According to r2SCAN meta-GGA, Ti3Cu (Fm-3m, no. 225) (remark: doubtful: the cells may be in different spin or electronic states, so their differences needn't come from the stated change) has a density of states within about 0.2 eV of the Fermi energy of 0.815 states/eV per atom and an avg. Fermi velocity vF of 2.033 10⁵ m/s. According to GGA-PBEsol, Mg5Au (P4/mmm, no. 123) has an atomic volume of 20.9 A^3/atom. At the r2SCAN meta-GGA level, TaNi5 (Cmmm, no. 65) ((001) biaxial strain, ε = -0.75%) (remark: without LO-TO splitting) shows a maximum zone-center phonon frequency (no LO-TO splitting) of 280 cm-1. At the optB88-vdW level, TiWCoCu (Pmmm) shows a density of states within about 0.2 eV of the Fermi energy of 0.922 states/eV per atom and an avg. Fermi velocity vF of 3.664 10⁵ m/s. According to r2SCAN meta-GGA, NbVB8 (C2/m, no. 12) (external pressure of 3 GPa) has a softest optical mode frequency at q = 0 (negative if unstable) of 232.9 cm-1. At the PET-OMat-S (machine-learned potential) level, Na2Al2Se3S (P1, no. 1) shows a formation energy from the elements of -1.08 eV atom⁻¹. According to r²SCAN+D3(BJ), HfZr2S2Se2Te2 (Cm, no. 8) has a density of states within about 0.2 eV of the Fermi energy of 0.100 states/eV per atom. At the GGA-PBEsol level, CsNaLiTaS4 (I-4, no. 82) (external pressure of 1 GPa) shows a softest optical mode frequency at q = 0 (negative if unstable) of 51.89 cm-1, a relative permittivity εr (electronic contribution, averaged over directions) of 4.362, a directionally averaged long-wavelength refractive index of 2.089 and a ne − no of 0.048.